DFT results

Task: estimate the PBEsol ΔSCF on r2SCAN+rVV10 geometries result for an N atom (bonded to 2 C and Ti; one of 3 alike) of intact adsorbed Ti(NMe2)4 on F-covered Si(100)-p(2×1) with all dimers doubly occupied (one F per dimer Si) (adsorbed at an areal density of 0.85/nm²) (remark: its lab check passed, but had no case like this; partly dissociated, with a bond stretched by over 18%; at best metastable, as a reacted form is lower).
Answer: N 1s binding energy (referenced to the vacuum level of the adsorbate-free surface, calibrated to one measured line) 404.12 eV

Task: estimate the PBEsol ΔSCF on r2SCAN+rVV10 geometries result for a surface N atom (bonded to 2 H and 2 Si; donating 2 H bonds to O; 1.3 Å below the adsorbate-free surface's top heavy atom) beside intact adsorbed AlMe2Cl on (0001) face of beta-Si<sub>3</sub>N<sub>4</sub> bearing 6.0 OH and 6.0 NH species per square nanometre (adsorbed at an areal density of 0.67/nm²) (remark: its lab check passed, but had no case like this; the surface is metastable, as it has a lower form; a bond of the surface opens).
Answer: N 1s binding energy (referenced to the vacuum level of the adsorbate-free surface, calibrated to one measured line) 405.25 eV and N 1s binding energy shift relative to the substrate peak 2.34 eV